Computed values

Formula; Symmetry; Case; Method; Remark; Energy difference ΔE with respect to the Cm arrangement having 44% dissimilar-atom pairs [meV per atom]
ordered InSe1.25S0.75; Cm; Cm-ordered, unlike-pair fraction 40%; MACE-MPA-0+D3(BJ) (machine-learned potential); -; -5.083
B2SbAs; Cm; Cm-ordered, unlike-pair fraction 50%; hybrid DFT (HSE06); -; -5.654
Ru4Ag2CuNi5; Cm; Cm-ordered, unlike-pair fraction 22%; PET-OMat-S (machine-learned potential); -; -6.311
HfZr2S2Te3Se; P1; Cm-ordered, unlike-pair fraction 31%; DFT (r2SCAN); doubtful: it includes the strain energy of another functional's geometry; -1.465